Computed values

* YAuOSe [P4/nmm, no. 129]: r²SCAN 4d orbital population per Y atom (occupied states) 1.3, occupied Y 4d band centre relative to the VBM -3.66 eV, 5d orbital population per Au atom (occupied states) 9.7, occupied Au 5d band centre relative to the VBM -3.43 eV, 2p orbital population per O atom (occupied states) 4.9, occupied O 2p band centre relative to the VBM -3.47 eV
* Rb3Cr2NpSe6 [C2/m, no. 12]: r²SCAN+rVV10 net magnetization 0.36 T
* Li2ThSnCl8 [P-1, no. 2]: r²SCAN+rVV10 theoretical E_gap 3.5 eV
* SrZnMnSe3 [Cmcm, no. 63]: r²SCAN average Bader volume per Sr atom 19.6 Å3, average Bader volume per Zn atom 13.0 Å3, average Bader volume per Mn atom 12.9 Å3, average Bader volume per Se atom 32.3 Å3
* Sr3Pd4Bi4 [Immm, no. 71]: r²SCAN+rVV10 spectral width of the indefinite-permittivity range 0.14 eV, mean ε2 over 800–2500 nm (interband only, no Drude term) 21
* Rh8In [I4/mmm, no. 139]: r²SCAN Re ε_r at 633 nm wavelength -23, ε_2 at 633 nm 29
* BaSnSb [P-6m2, no. 187], 119Sn Mössbauer spectrum: r²SCAN+rVV10 isomeric shift of Sn referred to CaSnO3 or SnO2 2.65 mm/s, Sn Mössbauer ΔE_Q 1.30 mm/s, zz component of the Sn electric-field-gradient tensor in its principal axis system -15.7 ×10²¹ V/m², electric field gradient asymmetry η at the tin nucleus 0.00
* CsBa2Cl5 [P21/c, no. 14]: r²SCAN+rVV10 average Bader volume per Cs atom 37.2 Å3, average Bader volume per Ba atom 26.2 Å3, average Bader volume per Cl atom 33.5 Å3
* SrY2GeN4 [Cmcm, no. 63]: r²SCAN 2p orbital population per N atom (occupied states) 4.3, occupied N 2p band centre relative to the VBM -1.88 eV
* Sc3Ru3Ge2Si [P-62m, no. 189]: r²SCAN CIELAB lightness L* 76, CIELAB a* 5, CIE 1976 b* coordinate 2, C* 6
* Ca6PdZn2 [Immm]: r²SCAN plasma frequency ω_p 2.36 eV, rms Fermi velocity ⟨v_F²⟩^(1/2) 2.80 ×10⁵ m/s, interconnect figure of merit ρλ 27.9 ×10⁻¹⁶ Ω m², lowest Drude plasma frequency 2.13 eV, largest principal value of ω_p 2.64 eV, figure of merit ρλ along the optimal transport axis 25.9 ×10⁻¹⁶ Ω m²
* Ag3F5 [C2/m, no. 12]: HSE06 theoretical E_gap 0.2 eV
* BaGaGe [P63/mmc, no. 194]: r²SCAN Fermi-level DOS projected onto Ba 5d orbitals (per eV per Ba atom) 0.70, Fermi-level DOS projected onto Ga 4s orbitals (per eV per Ga atom) 0.034, Fermi-level DOS projected onto Ga 4p orbitals (per eV per Ga atom) 0.31, Fermi-level DOS projected onto Ge 4s orbitals (per eV per Ge atom) 0.026, Fermi-level DOS projected onto Ge 4p orbitals (per eV per Ge atom) 0.22
* ordered Rb0.5K1.5O3 [R-3c, no. 167]: r²SCAN N(E_F) 0.91 per eV per atom
* Y6PdTe2 [P-62m, no. 189]: r²SCAN+rVV10 5p orbital population per Te atom (occupied states) 4.4, DOS-weighted average of E − E_F over occupied Te 5p states -4.37 eV
* Ti7Bi3 [C2/m, no. 12]: r²SCAN largest sphere-integrated spin magnetic moment 0.92 μB
* K2BeH4 [Pnma, no. 62]: r²SCAN Be–H nearest-neighbor distance 1.45 Å, K–H nearest-neighbor distance 2.69 Å
* Sc4Pt2Zn3 [P-3m1, no. 164]: r²SCAN formation enthalpy -0.8 eV per atom
* BaLaS2 [R-3m, no. 166]: r²SCAN+rVV10 reflectance at a wavelength of 450 nm 6 %, reflectance at a wavelength of 550 nm 9 %, reflectance at a wavelength of 633 nm 10 %, reflectance at a wavelength of 650 nm 9 %
* AuSnAs2 [C2/m, no. 12]: r²SCAN 400–700 nm absorption cross section per volume of a sphere in water in the small-particle limit 13 μm²/μm³, 700–1350 nm absorption cross section per volume of a sphere in water in the small-particle limit 5.4 μm²/μm³
* Ti2MnIr2CuGa2 [P-4m2, no. 115]: r²SCAN 3d orbital population per Ti atom (occupied states) 2.9, DOS-weighted average of E − E_F over occupied Ti 3d states -2.45 eV, 3d orbital population per Mn atom (occupied states) 5.6, DOS-weighted average of E − E_F over occupied Mn 3d states -3.05 eV, 5d orbital population per Ir atom (occupied states) 8.0, DOS-weighted average of E − E_F over occupied Ir 5d states -3.40 eV
* Pb4HgBr8 [C2/m, no. 12]: HSE06 theoretical E_gap 2.4 eV
* MgZr2Ir2 [Immm, no. 71]: r²SCAN position of the reflectivity dip 540 nm, reflectance at the dip minimum 41 %
* B2 CoBe: r²SCAN 3d orbital population per Co atom (occupied states) 7.9, DOS-weighted average of E − E_F over occupied Co 3d states -1.74 eV